{"compound": "ordered Sn0.25Ge0.5Si0.25O2", "space_group": "Pmmm", "system": "under uniaxial strain of +2% in the [010] direction", "method": "DFT-PBE", "largest Si–ligand distance in the first coordination shell [Å]": 1.876, "mean transverse strain ε_trans [%]": -0.247}
{"compound": "MnVSi2", "space_group": "P2_1", "system": "under uniaxial strain of -3.6% in the [010] direction", "method": "DFT-PBEsol", "largest Si–ligand distance in the first coordination shell [Å]": 2.939, "mean transverse strain ε_trans [%]": 0.992}
{"compound": "W2MoGeSi5", "space_group": "Cm", "system": "ε_biax = +1.5% in the (001) plane", "method": "DFT-PBE", "largest Si–ligand distance in the first coordination shell [Å]": 2.745, "strain perpendicular to the (001) plane [%]": -0.519}
{"compound": "TaVSi4", "space_group": "P2", "system": "ε_biax = +2% in the (001) plane", "method": "DFT (LDA)", "largest Si–ligand distance in the first coordination shell [Å]": 3.219, "strain perpendicular to the (001) plane [%]": -0.843}
{"compound": "PdNi3Ge2Si2", "space_group": "Pm", "system": "ε_biax = +0.8% in the (100) plane", "method": "DFT-PBEsol", "largest Si–ligand distance in the first coordination shell [Å]": 2.837, "strain perpendicular to the (100) plane [%]": -0.736}
{"compound": "GeSiN2O", "space_group": "P2_1", "system": "ε_biax = -3% in the (100) plane", "method": "DFT-PBE", "largest Si–ligand distance in the first coordination shell [Å]": 1.737, "strain perpendicular to the (100) plane [%]": 1.550}
{"compound": "Hf2ZrGeSi2N8", "space_group": "C2", "system": "under uniaxial strain of +2% in the [010] direction", "method": "DFT-PBEsol", "largest Si–ligand distance in the first coordination shell [Å]": 1.771, "mean transverse strain ε_trans [%]": -0.710}
{"compound": "IrCoSi2", "space_group": "P2_1", "system": "under uniaxial strain of +2.4% in the [001] direction", "method": "DFT-PBE", "largest Si–ligand distance in the first coordination shell [Å]": 3.004, "mean transverse strain ε_trans [%]": -0.831}